r²SCAN predicts that Mn$_{2}$FeGe in P4/mmm, tetragonal has an elastic shear modulus of 60 GPa and a Young's modulus (Y) of 152 GPa.
r²SCAN+U gives PtAu2CrO6 in Cmmm an atomic volume of 14 A^3/atom.